First-principles data

formula & space group & theory & remark & result \\
\hline
monoclinic lithium manganate (LiMn$_{2}$O$_{4}$) & C2/m, no. 12 & r2SCAN+U shifted to the HSE06 gap & - & n$_{∞}$ 2.25; high-frequency dielectric constant ε$_{∞}$ 5.05; refractive index at 589 nm 2.40; Δn(λ → ∞) 0.184; birefringence (λ = 589 nm) 0.191; energy at which direct absorption first reaches 1 per micrometre 2.47 eV \\
triclinic Zr$_{2}$ON$_{2}$ & P1, no. 1 & r2SCAN with spin–orbit coupling & - & E$_{g}$ (r2SCAN+SOC) 2.11 eV \\
trigonal Ba$_{3}$MgTe$_{2}$O$_{9}$ & P-3m1, no. 164 & r²SCAN & - & modulus of rigidity 72.0 GPa; elastic modulus (E) 181 GPa; lateral contraction ratio ν 0.26; density ρ 6.44 g/cc; bulk modulus −V(∂P/∂V) 123 GPa; universal anisotropy index A^U 0.17 \\
rhombohedral W$_{2}$Cr$_{3}$Mn & R-3m, no. 166 & r²SCAN & With all its spins parallel, the crystal lies 2.4 meV per spin above this order in r2SCAN, which is far more than in the model. So its spins don't follow the model, and none of these values can be relied on & avg. spin mag. moment per Mn (own + induced) 3.18 μB \\
tetragonal TiTaNb$_{2}$ & P4/mmm, no. 123 & r²SCAN & - & total magnetic moment per atom 0.00 μ_B/atom \\
monoclinic Ge$_{2}$SiSe$_{6}$ & C2/c, no. 15 & r2SCAN+rVV10 shifted to the HSE06 gap & - & n$_{∞}$ 2.66; high-frequency dielectric constant ε$_{∞}$ 7.07; refractive index at 589 nm 3.00; Δn(λ → ∞) 0.130; birefringence (λ = 589 nm) 0.196; energy at which direct absorption first reaches 1 per micrometre 2.26 eV \\
monoclinic gallium niobate (GaNbO$_{4}$) & P2/c, no. 13 & GW (G0W0@r2SCAN) & - & calculated E$_{g}$ 4.92 eV \\
tetragonal NaCa$_{2}$PuF$_{8}$ & I4/mmm, no. 139 & r2SCAN+U & - & distance to the convex hull 6 meV per atom; density ρ 4.97 g/cc \\